Simulation summary

Chevrel phase LiMo₆Se₈ (R-3, No. 148), r2SCAN-optimized geometry / PBEsol + Boltzmann transport with a constant mean free path (remark: not checked against measurements) / transverse Lorentz-force magnetoresistance Δρ/ρ (mean over three axes, B × MFP = 100 T nm): 1.3 % / transverse Lorentz-force magnetoresistance Δρ/ρ (mean over three axes, B × MFP = 1000 T nm): 42 % / longitudinal orbital MR (three-axis average, field × mean free path = 100 T nm): 0.82 % / longitudinal orbital MR (three-axis average, field × mean free path = 1000 T nm): 21 %
monoclinic Ca₆Cu₂Sn₇ intermetallic (C2/m, No. 12), r2SCAN-optimized geometry with lattice parameters b < c < a / LAK + Boltzmann transport with a constant mean free path (remark: not checked against measurements) / transverse Lorentz-force magnetoresistance Δρ/ρ (mean over three axes, B × MFP = 100 T nm): 3.4 % / transverse Lorentz-force magnetoresistance Δρ/ρ (mean over three axes, B × MFP = 1000 T nm): 87 % / longitudinal orbital MR (three-axis average, field × mean free path = 100 T nm): 1.8 % / longitudinal orbital MR (three-axis average, field × mean free path = 1000 T nm): 24 %
LuNi2Al3 (P6/mmm), r2SCAN structure / HSE06 + Boltzmann transport with a constant mean free path (remark: not checked against measurements) / transverse Lorentz-force magnetoresistance Δρ/ρ (mean over three axes, B × MFP = 100 T nm): 5.2 % / transverse Lorentz-force magnetoresistance Δρ/ρ (mean over three axes, B × MFP = 1000 T nm): 100 % / longitudinal orbital MR (three-axis average, field × mean free path = 100 T nm): 2.3 % / longitudinal orbital MR (three-axis average, field × mean free path = 1000 T nm): 29 %
Nb₂AlC MAX phase (P6₃/mmc, No. 194), r2SCAN-optimized geometry / r2SCAN + Boltzmann transport with a constant mean free path (remark: not checked against measurements) / transverse Lorentz-force magnetoresistance Δρ/ρ (mean over three axes, B × MFP = 100 T nm): 0.75 % / transverse Lorentz-force magnetoresistance Δρ/ρ (mean over three axes, B × MFP = 1000 T nm): 28 % / longitudinal orbital MR (three-axis average, field × mean free path = 100 T nm): 0.40 % / longitudinal orbital MR (three-axis average, field × mean free path = 1000 T nm): 11 %
orthorhombic SrCdGe (strontium cadmium germanide) (Pnma, No. 62), relaxed using the r2SCAN functional, b the shortest axis and c the longest / LAK + Boltzmann transport with a constant mean free path (remark: not checked against measurements; its Fermi surface is small, so slight doping could change this greatly) / transverse Lorentz-force magnetoresistance Δρ/ρ (mean over three axes, B × MFP = 100 T nm): 7.8 % / transverse Lorentz-force magnetoresistance Δρ/ρ (mean over three axes, B × MFP = 1000 T nm): 230 % / longitudinal orbital MR (three-axis average, field × mean free path = 100 T nm): 2.0 % / longitudinal orbital MR (three-axis average, field × mean free path = 1000 T nm): 13 %
tetragonal TlCu₆S₄ (thallium copper sulfide) (I4/mmm, No. 139), r2SCAN-optimized geometry / r2SCAN+SOC + Boltzmann transport with a constant mean free path (remark: not checked against measurements) / transverse Lorentz-force magnetoresistance Δρ/ρ (mean over three axes, B × MFP = 100 T nm): 2.5 % / transverse Lorentz-force magnetoresistance Δρ/ρ (mean over three axes, B × MFP = 1000 T nm): 93 % / longitudinal orbital MR (three-axis average, field × mean free path = 100 T nm): 0.76 % / longitudinal orbital MR (three-axis average, field × mean free path = 1000 T nm): 22 %
monoclinic RbTe₆ (rubidium telluride) (C2/c, No. 15), relaxed using the r2SCAN functional, b the shortest axis and c the longest / HSE06 + Boltzmann transport with a constant mean free path (remark: not checked against measurements; without dispersion, so weakly bound layers or chains may lie too far apart) / transverse Lorentz-force magnetoresistance Δρ/ρ (mean over three axes, B × MFP = 100 T nm): 2.2 % / transverse Lorentz-force magnetoresistance Δρ/ρ (mean over three axes, B × MFP = 1000 T nm): 110 % / longitudinal orbital MR (three-axis average, field × mean free path = 100 T nm): 1.3 % / longitudinal orbital MR (three-axis average, field × mean free path = 1000 T nm): 47 %
orthorhombic RhSe₂ (rhodium selenide) (Pnma, No. 62), r2SCAN-optimized geometry with lattice parameters b < c < a / r2SCAN + Boltzmann transport with a constant mean free path (remark: not checked against measurements; it has a gap, or nearly one, in some functional, so may be no metal) / transverse Lorentz-force magnetoresistance Δρ/ρ (mean over three axes, B × MFP = 100 T nm): 1.6 % / transverse Lorentz-force magnetoresistance Δρ/ρ (mean over three axes, B × MFP = 1000 T nm): 87 % / longitudinal orbital MR (three-axis average, field × mean free path = 100 T nm): 0.33 % / longitudinal orbital MR (three-axis average, field × mean free path = 1000 T nm): 10 %
CaNiGeH (P4/nmm), r2SCAN structure / HSE06 + Boltzmann transport with a constant mean free path (remark: not checked against measurements) / transverse Lorentz-force magnetoresistance Δρ/ρ (mean over three axes, B × MFP = 100 T nm): 1.2 % / transverse Lorentz-force magnetoresistance Δρ/ρ (mean over three axes, B × MFP = 1000 T nm): 57 % / longitudinal orbital MR (three-axis average, field × mean free path = 100 T nm): 0.079 % / longitudinal orbital MR (three-axis average, field × mean free path = 1000 T nm): 2.3 %
C49 HfGe₂, crystal structure from r2SCAN, cell edges c, a, b in order of increasing length / HSE06 + Boltzmann transport with a constant mean free path (remark: not checked against measurements) / transverse Lorentz-force magnetoresistance Δρ/ρ (mean over three axes, B × MFP = 100 T nm): 3.2 % / transverse Lorentz-force magnetoresistance Δρ/ρ (mean over three axes, B × MFP = 1000 T nm): 75 % / longitudinal orbital MR (three-axis average, field × mean free path = 100 T nm): 2.1 % / longitudinal orbital MR (three-axis average, field × mean free path = 1000 T nm): 38 %
orthorhombic Au₃In intermetallic (Pmmn, No. 59), at the r2SCAN equilibrium geometry, lattice constants ordered a < c < b / PBEsol + Boltzmann transport with a constant mean free path (remark: not checked against measurements) / transverse Lorentz-force magnetoresistance Δρ/ρ (mean over three axes, B × MFP = 100 T nm): 2.7 % / transverse Lorentz-force magnetoresistance Δρ/ρ (mean over three axes, B × MFP = 1000 T nm): 50 % / longitudinal orbital MR (three-axis average, field × mean free path = 100 T nm): 1.3 % / longitudinal orbital MR (three-axis average, field × mean free path = 1000 T nm): 21 %
orthorhombic SrAg₂ intermetallic (Imma, No. 74), structure optimized with r2SCAN, axes chosen so that c > b > a / LAK + Boltzmann transport with a constant mean free path (remark: not checked against measurements) / transverse Lorentz-force magnetoresistance Δρ/ρ (mean over three axes, B × MFP = 100 T nm): 2.1 % / transverse Lorentz-force magnetoresistance Δρ/ρ (mean over three axes, B × MFP = 1000 T nm): 51 % / longitudinal orbital MR (three-axis average, field × mean free path = 100 T nm): 1.2 % / longitudinal orbital MR (three-axis average, field × mean free path = 1000 T nm): 17 %
tetragonal RbIn₄ intermetallic (I4/mmm, No. 139), r2SCAN-optimized geometry / r2SCAN+SOC + Boltzmann transport with a constant mean free path (remark: not checked against measurements) / transverse Lorentz-force magnetoresistance Δρ/ρ (mean over three axes, B × MFP = 100 T nm): 3.2 % / transverse Lorentz-force magnetoresistance Δρ/ρ (mean over three axes, B × MFP = 1000 T nm): 84 % / longitudinal orbital MR (three-axis average, field × mean free path = 100 T nm): 1.2 % / longitudinal orbital MR (three-axis average, field × mean free path = 1000 T nm): 19 %
PtAg3 (Pm-3m), r2SCAN structure / PBEsol + Boltzmann transport with a constant mean free path (remark: not checked against measurements) / transverse Lorentz-force magnetoresistance Δρ/ρ (mean over three axes, B × MFP = 100 T nm): 1.8 % / transverse Lorentz-force magnetoresistance Δρ/ρ (mean over three axes, B × MFP = 1000 T nm): 22 % / longitudinal orbital MR (three-axis average, field × mean free path = 100 T nm): 0.15 % / longitudinal orbital MR (three-axis average, field × mean free path = 1000 T nm): 2.5 %
tetragonal Nb₄CoSi (niobium cobalt silicide) (P4/mcc, No. 124), r2SCAN-optimized geometry / r2SCAN+SOC + Boltzmann transport with a constant mean free path (remark: not checked against measurements) / transverse Lorentz-force magnetoresistance Δρ/ρ (mean over three axes, B × MFP = 100 T nm): 2.8 % / transverse Lorentz-force magnetoresistance Δρ/ρ (mean over three axes, B × MFP = 1000 T nm): 71 % / longitudinal orbital MR (three-axis average, field × mean free path = 100 T nm): 1.2 % / longitudinal orbital MR (three-axis average, field × mean free path = 1000 T nm): 25 %
B2 RhAl (Pm-3m), r2SCAN structure / HSE06 + Boltzmann transport with a constant mean free path (remark: not checked against measurements) / transverse Lorentz-force magnetoresistance Δρ/ρ (mean over three axes, B × MFP = 100 T nm): 0.68 % / transverse Lorentz-force magnetoresistance Δρ/ρ (mean over three axes, B × MFP = 1000 T nm): 26 % / longitudinal orbital MR (three-axis average, field × mean free path = 100 T nm): 0.077 % / longitudinal orbital MR (three-axis average, field × mean free path = 1000 T nm): 1.5 %